Computed values

[rev-vdW-DF2] ordered Sn₀.₅Ge₀.₅Se (P2₁/m), nanosheet, 4 layers: CBM depth below vacuum = 4.21 eV
[PET-OMat-S (machine-learned potential)] ordered Cd₀.₅Zn₀.₅Se (P3m1), neutral selenium vacancy (V_Se) (next to 4 Cd), 32-atom cell, from the pure elements: defect formation energy = 2.46 eV
[HSE06] ordered AlAs₀.₄Sb₀.₆ (I-4m2): computed E_gap = 1.50 eV
[PET-OMat-S+D3(BJ) (machine-learned potential)] zirconium tin sulfide ZrSnS₄ (P2/m), nanosheet, 3 layers: cleaving energy = 0.38 J m-2